According to r²SCAN-D4//ωB97X-D3(BJ), the precursor complex of the gas-phase proton-transfer ligand exchange Pt(acac)2 + HN(CH$_{3}$)$_{2}$ → Pt(N(CH$_{3}$)$_{2}$)(acac) + Hacac (singlet; Hacac: acetylacetone (enol), acac: acetylacetonate) (remark: not checked against measurements) has an enthalpy at 298 K with respect to the infinitely separated reactants of -28.8 kJ/mol.